Computed values

LAK on r²SCAN geometries gives a Zn atom (bonded to 4 O at 1.96 to 2.05 Å) in amorphous indium-zinc oxide (2:1 In:Zn) (defect-free quenched configuration #2) (remark: such values missed their lab check; a learned potential made the glass) a quadrupole coupling C_Q of ⁶⁷Zn of 9.2 MHz.

harmonic transition-state theory on RPBE//rev-vdW-DF2 gives the reaction Ti(C2H5)CpCl2* → Ti(C2H4)CpCl2* + H* on Al-terminated Al3Ti(110) (remark: the barrier may be too low, as DFT didn't follow the whole path; the barrier may be far too high, as the path may not begin at the reactant's lowest pose) a log10 of the backward rate constant in s⁻¹ (300 °C, per site at unit coverages) of 11.0.

ωB97M-V without VV10//ωB97X-D3(BJ) gives gaseous Ru(allyl)2(cod) (name: bis(allyl)(1,5-cyclooctadiene)ruthenium) a dipole moment of 0.19 D.

GGA-PBEsol gives O_i migration in wurtzite aluminium nitride (P63mc) (path: the lowest for long-range travel within one plane, charge -2) (remark: not checked against measurements) a migration barrier of 1.11 eV, a migration volume (positive if pressure raises the barrier) of 2.7 Å³, a slope of the migration barrier with tensile biaxial strain in the (001) plane of -63 meV/%, a slope of the migration barrier with tensile strain under uniaxial stress along [100] (minimum over orientations) of -77 meV/% and a slope of the migration barrier with tensile strain under uniaxial stress along [100] (maximum over orientations) of 26 meV/%.

rev-vdW-DF2 predicts that P at a subsurface interstitial site of Si-terminated C54-TiSi2(111) (axes a < b < c, 1.5 P atoms/nm², most stable site 2.15 to 4.3 Å deep) (remark: this method missed its lab check on pure metals; the clean surface is partly reconstructed; metastable, as a structure with a displaced host atom lies over 1 eV lower) has an absorption energy (P taken from gaseous PH3 minus 3/2 H2, negative if exothermic) of 2.38 eV and an energy relative to P on the surface of 3.28 eV.

RPBE//rev-vdW-DF2 predicts that the surface reaction Mo(PF2)(PF3)_ads → Mo(PF3)_ads + PF2_ads over Mo(110) has an activation barrier from the adsorbed reactant of 0.23 eV.

B2GP-PLYP-D3(BJ)//ωB97X-D3(BJ) gives the gas-phase dissociation Ta(iPr)F4 → Ta(iPr)F3 + F (remark: not checked against measurements) a bond dissociation energy at 0 K of 6.10 eV.

scalar-relativistic Hartree-Fock gives an isolated neutral Tc–Pt atom pair (lowest state found, referenced to the free atoms) (remark: not checked against measurements; lacks spin-orbit coupling, which matters here) an interaction energy (1.1 Å apart) of 154.2 eV, an interaction energy (1.2 Å apart) of 95.93 eV, an interaction energy (1.3 Å apart) of 60.03 eV, an interaction energy (1.4 Å apart) of 38.03 eV, an interaction energy (1.5 Å apart) of 24.65 eV and an interaction energy (1.6 Å apart) of 16.57 eV.